1. Cs2K5O2Br3 (I4/mmm): r²SCAN+rVV10 Cs 5p orbital occupancy per atom 5.9, band center ε_5p − E_VBM of occupied Cs states -9.17 eV, K 3p orbital occupancy per atom 6.0, band center ε_3p − E_VBM of occupied K states -13.87 eV, O 2p orbital occupancy per atom 5.4, band center ε_2p − E_VBM of occupied O states -0.41 eV
2. NaPdHg (Imma): r²SCAN Pd 4d orbital occupancy per atom 9.6, barycentre of the filled part of the Pd 4d band referenced to the Fermi energy -2.39 eV, Hg 5d orbital occupancy per atom 9.9, barycentre of the filled part of the Hg 5d band referenced to the Fermi energy -7.67 eV
3. ZrPd9Sn2 (P4/mmm): r²SCAN Sn 5p orbital occupancy per atom 2.4, barycentre of the filled part of the Sn 5p band referenced to the Fermi energy -4.43 eV
4. ScZr4Ni5Sn5 (R3m): r²SCAN Sn 5s orbital occupancy per atom 1.4, barycentre of the filled part of the Sn 5s band referenced to the Fermi energy -7.51 eV, Sn 5p orbital occupancy per atom 3.2, barycentre of the filled part of the Sn 5p band referenced to the Fermi energy -2.32 eV
5. Ac2PuN4 (I4/mmm): r²SCAN Pu 5f orbital occupancy per atom 5.0, barycentre of the filled part of the Pu 5f band referenced to the Fermi energy -2.09 eV, N 2p orbital occupancy per atom 3.7, barycentre of the filled part of the N 2p band referenced to the Fermi energy -2.82 eV
6. V2Co9Al (P4/mmm): r²SCAN V 3d orbital occupancy per atom 3.9, barycentre of the filled part of the V 3d band referenced to the Fermi energy -2.87 eV, Co 3d orbital occupancy per atom 7.8, barycentre of the filled part of the Co 3d band referenced to the Fermi energy -2.56 eV, Al 3p orbital occupancy per atom 2.5, barycentre of the filled part of the Al 3p band referenced to the Fermi energy -4.43 eV
7. Ge14Si15P3 (P1): r²SCAN Ge 4s orbital occupancy per atom 1.3, barycentre of the filled part of the Ge 4s band referenced to the Fermi energy -10.08 eV, Ge 4p orbital occupancy per atom 2.7, barycentre of the filled part of the Ge 4p band referenced to the Fermi energy -4.66 eV, Si 3p orbital occupancy per atom 2.7, barycentre of the filled part of the Si 3p band referenced to the Fermi energy -4.97 eV
8. Mg2ScNb3N6 (C2/m): r²SCAN Sc 3d orbital occupancy per atom 1.6, barycentre of the filled part of the Sc 3d band referenced to the Fermi energy -4.09 eV, Nb 4d orbital occupancy per atom 3.3, barycentre of the filled part of the Nb 4d band referenced to the Fermi energy -4.29 eV, N 2p orbital occupancy per atom 4.3, barycentre of the filled part of the N 2p band referenced to the Fermi energy -4.69 eV